DFT results

When unstrained LaFeO3 (orthorhombic perovskite, Pnma) is measured, the saturation moment per atom is 0.0088 μB (single crystal, in a saturating field, weak ferromagnetic moment of canted antiferromagnet, bulk). When rhombohedral LaFeO₃ (uniaxial [0001] strain of -2%) is calculated with DFT-PBEsol, the magnetization M is 0.57 μ_B/atom.
When C1 Ge3 Pb2 (Cm, no. 8) (cell parameters taken from Sn₂Ge₃C) is calculated with DFT (r2SCAN) (remark: without LO-TO splitting), the ω_max(Γ) is 658 cm-1.
We ran SevenNet-0 (machine-learned potential) on Ag3 Al4 Cu1 Mg4 (P2/m, no. 10) and found that its K0 is 71 GPa.
When ordered PbS₀.₈Se₀.₂ (R-3m, no. 166) is calculated with N12 (remark: doubtful), the CBM effective mass is 0.16 mₑ.
We ran DFT-PBEsol on Ge1 Mg3 N1 (Pm-3m, no. 221) and found that its atomic volume is 15.2 Å³/atom.
When Y2AuZnSi2 (P-6m2) is calculated with WC, the DOS near EF (about ±0.2 eV) is 0.624 states/eV per atom.
We ran SG4 on H1 Na3 O4 Se1 (P-43m, no. 215) (remark: without LO-TO splitting) and found that its ω_max(Γ) is 811 cm-1.
We ran DFT (r2SCAN) on Pd3 W1 (P6₃/mmc, no. 194) (cell parameters taken from WRh₃) and found that its DOS near EF (about ±0.2 eV) is 0.781 states/eV per atom.
We ran DFT-PBEsol on As3 Ga4 In1 N2 (R3m, no. 160) and found that its atomic volume is 18.8 Å³/atom.
We ran HISS on K1 Sc1 Te2 (R-3m, no. 166) and found that its computed lowest direct bandgap is 2.683 eV.
We ran hybrid DFT (HSE06) on Ga3 In1 P2 Sb2 (P3m1, no. 156) ((0001) biaxial strain, ε = -1.5%) and found that its E(ε) − E(0) is 5.404 meV/atom and its average of the two in-plane principal stresses (tension taken as positive) is -2.285 GPa.
We ran DFT-PBEsol on Al2 Ta1 W5 (P-4m2, no. 115) and found that its electrical resistivity at 300 K is 26.3 uOhm cm.